## SbFeAl$_2$O$_6$ (R3)
PBE+U results
formation enthalpy: -2.41 eV/atom